DFT results

Q: What does HSE06 give for trigonal Mo2Ru intermetallic [P-3m1]?
A: The mean atomic volume is 14.8 A^3/atom.

Task: estimate the PBEsol result for hexagonal Ca3ZnAl3Ge2 (calcium zinc aluminum germanide) [P-62m].
Answer: mean atomic volume 20.3 A^3/atom